First-principles data

* LiLuPdGe (space group F-43m): r²SCAN calculated min. direct gap 0.911 eV
* B₆Bi (space group No. 166): PET-OMAD-S (machine-learned potential) elastic stiffness c44 107.4 GPa, Poisson's ratio (Voigt–Reuss–Hill average) 0.202, polycrystalline longitudinal sound velocity 7.026 km s⁻¹, transverse wave speed cT in a polycrystalline solid 4.295 km s⁻¹, Debye temperature derived from elastic moduli 643.2 K
* Cd₂InSbO₆ (space group No. 146): r²SCAN elastic stiffness c13 110.1 GPa, elastic stiffness c33 194.6 GPa, elastic stiffness c44 68.42 GPa, Poisson's ratio (Voigt–Reuss–Hill average) 0.315, polycrystalline longitudinal sound velocity 5.916 km s⁻¹, transverse wave speed cT in a polycrystalline solid 3.076 km s⁻¹
* Ti2Nb3Co5 (space group P4/mmm): r²SCAN heat of formation -0.1 eV atom⁻¹
* Xe (space group No. 194): PET-MAD-S 1.6+D3(BJ) (machine-learned potential) GH 2.65 GPa, E_VRH 6.58 GPa, elastic stiffness c11 8.29 GPa, elastic stiffness c12 3.00 GPa, elastic stiffness c13 1.57 GPa, elastic stiffness c33 9.21 GPa
* MgPt4Zn3 (space group I4/mmm): SCAN (remark: doubtful: it includes the strain energy of another functional's geometry) heat of formation -0.7 eV atom⁻¹
* Na₂HfCl₄Br₂ (space group No. 12): r²SCAN (remark: doubtful) hole eff. mass (directional harmonic avg.) 2.128 mₑ
* γ-GaSe (space group No. 160), ε_[11̄00] = +0.8%, uniaxial: r2SCAN+D3(BJ) strain energy 0.445 meV/atom, uniaxial stress (tension positive) 0.781 GPa
* MgLaNi₂Ga₂ (space group No. 164): TPSS electronic DOS in a window of about ±0.2 eV centered on the Fermi energy 0.625 states/eV per atom
* C₆H₁₄N₄O₄Te₂ (space group No. 2), under 1 GPa pressure: r2SCAN+D3(BJ) calculated min. direct gap 1.777 eV
* ScB₄P₅ (space group No. 82): GGA-PBEsol (remark: doubtful) me* 0.61 mₑ
* Rb2Cd2PBi (space group P4mm): MVS me* 0.23 mₑ